Simulation summary

We ran optB86b-vdW on r2SCAN geometries on vacancy-mediated cobalt diffusion in Nb4N3 [I4/mmm] (on Nb's site, paired with a vacancy of Nb) (remark: not checked against measurements) and found that its impurity–vacancy binding energy (positive if attractive) is 0.07 eV.
We ran r2SCAN on r2SCAN+rVV10 geometries on one CO2 molecule in regular-density glassy SiO2 (structure created by bond switching) (at one cell's bottleneck, in a ring of 7 Si and 7 O atoms, centred 2.42 Å from the nearest atom of the undisturbed glass, closest contact C to O 2.55 Å) (remark: not checked against measurements; the glass is a bond-switching model) and found that its percolation barrier for permeation through the glass, measured from the free gas is 0.92 eV and its energy barrier for diffusion along the easiest path through the glass (highest point minus lowest-energy site) is 1.13 eV.
We ran transition-state theory on optB88-vdW//r2SCAN+rVV10 on the reaction O-H* + MoO2Cl2 → O-MoO2Cl* + HCl at a full inhibitor layer of ethanol (bound by EtOH + OH* → C2H5O* + H2O; 5.4 per nm²) on amorphous Al2O3 with 7.2 OH/nm² (1.11 nm² cell, gas at 10 Pa) (remark: not checked against measurements; one patch of a glass that a learned potential made; the slab has a lower form; with estimated vibrations) and found that its log10 of the site-normalised net rate (s⁻¹) at 250 °C, parallel reactions not considered is 2.1, its log10 of the site-normalised net rate (s⁻¹) at 400 °C, parallel reactions not considered is 1.3 and its log10 of the site-normalised net rate (s⁻¹) at 550 °C, parallel reactions not considered is 0.9.
We ran optB88-vdW//rev-vdW-DF2 on the reaction Al(C2H5)(Cp)* → Al(Cp)* + C2H5* on Al/Sc-terminated Al3Sc(111) (remark: this method puts whole depositions too far uphill) and found that its ΔEr (each adsorbed species calculated separately) is 0.02 eV.
We ran RPBE//rev-vdW-DF2 on the reaction CH2NH2* → CH2* + NH2* on Al-terminated Al3Ti(110) (remark: not checked against measurements) and found that its ΔEr (each adsorbed species calculated separately) is -0.58 eV.
We ran GGA-PBEsol on GaN (wurtzite), Sc content 50% of all cation sites, Sc in alternate (0001) layers only (stress-free, Ga24Sc24N48 cell) (remark: the same calculation in HSE06 missed its lab check) and found that its calculated VBM–CBM gap (counting any defect levels) is 2.17 eV.
We ran harmonic transition-state theory on r2SCAN+rVV10//rev-vdW-DF2 on the reaction SiH3Br* → SiH3* + Br* on Si-terminated NbSi2(10-12) (remark: the same calculation in rev-vdW-DF2 missed its lab check on barriers; it probably has a faster way to split) and found that its 200 °C forward rate constant, log10(k/s⁻¹) is 11.6, its 300 °C forward rate constant, log10(k/s⁻¹) is 11.8, its 400 °C forward rate constant, log10(k/s⁻¹) is 11.9, its log10 of the site-normalized backward rate constant in s⁻¹ at unit coverages, 300 °C is 4.4 and its log10 of the reactive sticking coefficient at 300 °C is 0.0.
When the water-solvated [Zn(S2O3)(H2O)5] complex (octahedral, singlet, ligand bound by 1 S; ligand, in any protonation state: thiosulfate) is calculated with ωB97M-V/SMD//B3LYP-D4 with no outer waters, the Zn–ligand Wiberg bond order (S donor) is 0.26, the smallest Zn–O(water) Wiberg bond index (WBI) is 0.09 and the highest Wiberg bond index (WBI) between Zn and a coordinated water molecule is 0.10.
We ran r²SCAN on O segregated at the Σ3 (111)[1-10] symmetric tilt grain boundary in fcc Rh (most stable site, one solute atom per 0.75 nm²) and found that its nearest Rh neighbor distance of the O solute is 1.91 Å, its q_Bader of the O solute is -0.87 e and its Voronoi cell volume of the O solute is 10.3 Å³.
We ran RPBE on r2SCAN+rVV10 geometries on one gold atom on an unsupported hexagonal BN monolayer with a 21.8° tilt boundary of five- and seven-membered rings, with B-B bonds (remark: not checked against measurements; from below, a trap on the path costs more to leave) and found that its Eb(top→bottom) through the sheet, referenced to the landing site is 4.56 eV and its penetration barrier from below, relative to the landing site is 3.75 eV.
When substitutional chlorine on the oxygen site in monoclinic zirconium dioxide (charge 0, spin 1/2, on the O site with 3 Zr at a mean 2.09 Å, about C1 symmetry, nucleus: Zr with 7 O at 2.03 to 2.32 Å, 4.02 Å from the atom with the most spin) is calculated with HSE, the net spin within the atom's Voronoi cell is 0.023 electrons, the local s-channel spin population (PAW-sphere projection) is 0.001 electrons and the d contribution to the site's PAW-sphere spin magnetisation is 0.018 electrons.
When the reaction CoH(PF3)4(g) + 1/2 AlCl3(g) → Co(s) + 1/2 AlCl(g) + 4 PF3(g) + HCl(g) is calculated with ωB97M(2) with measured sublimation enthalpies (remark: the same calculation in ωB97M-V missed its lab check), the enthalpy change of the reaction at 298 K is 5.81 eV.